HSE06 (relaxed in HSE06) run on interstitial H in amorphous InGaZnO4 (cooled at 270 K/ps), mean over sites (remark: a learned potential made the glass; probably too shallow; leaves out levels buried in the valence band, so may be too shallow) finished: filled Kohn-Sham defect level of H relative to the conduction band minimum (CBM) in the -1 charge state = -2.06 eV